According to GW (G₀W₀@r2SCAN), a neutral vacant O site (next to 4 Li and 2 Ru) in monoclinic Li3O4Ru (P2/c) (supercell size: 32 atoms) has a calculated width of the largest electronic gap close to EF of 2.066 eV and a calculated energy gap between occupied and unoccupied states of 2.066 eV. According to HISS, In5GaP5As (P3m1) has a calculated width of the largest electronic gap close to EF of 1.348 eV and a calculated energy gap between occupied and unoccupied states of 1.348 eV. According to r2SCAN, a (100) slab of Rh5V4 (~8 Å thick ({110} of the parent cubic lattice), outermost Rh replaced by Co) (remark: doubtful) has an E_vac − EF of 4.38 eV. At the MS1 level, a neutral O interstitial defect in tetragonal Cu2IrMg (P4/mmm) (supercell size: 32 atoms) shows a DOS within ~0.4 eV of EF of 0.462 states/eV per atom.